Calculated properties

crystal  symmetry  method  density [g/cm³]  energy above competing phases [meV/atom]  cohesive energy [eV/atom]  states at Fermi level [per eV per atom]
YCuSi2  Cmcm  r2SCAN meta-GGA  5.15  38  4.96  0.20